Calculated properties

At the ωB97M-V//ωB97X-D3(BJ) level, the reactant complex of the gas-phase abstraction Ru(dmbd)(CO)3 + Cl → Ru(CH3C(CH2)C(CH2)CH2)(CO)3 + HCl (doublet; dmbd: 2,3-dimethylbutadiene) (remark: not checked against measurements) shows a relative enthalpy ΔH at 298 K (isolated reactants taken as zero) of -138.7 kJ/mol.